Calculated properties

AlRh (Pm3̄m, cubic), Cu solute, rich limits from the elemental reference phases or the onset of spontaneous vacancy formation, neglecting secondary compound phases | RPBE on r2SCAN geometries (remark: the same calculation in r2SCAN missed its lab check) | equilibrium Ea for Al-vacancy-assisted diffusion from the ground-state site, Rh-rich 2.27 eV | equilibrium activation energy for diffusion by the Al vacancy mechanism, relative to its most stable site (Al-rich limit) 4.69 eV
Al₃Nb (I4/mmm, tetragonal), La solute, rich limits from the elemental reference phases or the onset of spontaneous vacancy formation, neglecting secondary compound phases | PBEsol on r2SCAN geometries (remark: the same calculation in r2SCAN missed its lab check) | equilibrium Ea for Al-vacancy-assisted diffusion from the ground-state site, Nb-rich 3.10 eV | equilibrium activation energy for diffusion by the Al vacancy mechanism, relative to its most stable site (Al-rich limit) 5.65 eV
Al₂Au (Fm3̄m, cubic), Ir solute, rich limits from the elemental reference phases or the onset of spontaneous vacancy formation, neglecting secondary compound phases | r²SCAN (remark: this method missed its lab check) | equilibrium Ea for Al-vacancy-assisted diffusion from the ground-state site, Au-rich 3.98 eV | equilibrium activation energy for diffusion by the Al vacancy mechanism, relative to its most stable site (Al-rich limit) 6.89 eV
Al₂Cu (I4/mcm, tetragonal), Sc solute, rich limits from the elemental reference phases or the onset of spontaneous vacancy formation, neglecting secondary compound phases | optB86b-vdW on r2SCAN geometries (remark: the same calculation in r2SCAN missed its lab check; this route is in doubt) | equilibrium Ea for Al-vacancy-assisted diffusion from the ground-state site, Cu-rich 1.66 eV | equilibrium activation energy for diffusion by the Al vacancy mechanism, relative to its most stable site (Al-rich limit) 1.90 eV
Al₃Ru₂ (I4/mmm, tetragonal), Ir solute, rich limits from the elemental reference phases or the onset of spontaneous vacancy formation, neglecting secondary compound phases | r²SCAN (remark: this method missed its lab check; this route is in doubt) | equilibrium Ea for Al-vacancy-assisted diffusion from the ground-state site, Ru-rich 4.22 eV | equilibrium activation energy for diffusion by the Al vacancy mechanism, relative to its most stable site (Al-rich limit) 8.69 eV
ScAl (Pm-3m), dissolved Co, rich limits set by the pure elements or spontaneous vacancies, ignoring other compounds | optB86b-vdW on r2SCAN geometries (remark: the same calculation in r2SCAN missed its lab check; this route is in doubt) | equilibrium Ea for Al-vacancy-assisted diffusion from the ground-state site, Sc-rich 2.81 eV | equilibrium activation energy for diffusion by the Al vacancy mechanism, relative to its most stable site (Al-rich limit) 4.15 eV
AlRu (Pm3̄m, cubic), Rh solute, rich limits from the elemental reference phases or the onset of spontaneous vacancy formation, neglecting secondary compound phases | r²SCAN (remark: this method missed its lab check; this route is in doubt) | equilibrium Ea for Al-vacancy-assisted diffusion from the ground-state site, Ru-rich 7.28 eV | equilibrium activation energy for diffusion by the Al vacancy mechanism, relative to its most stable site (Al-rich limit) 11.55 eV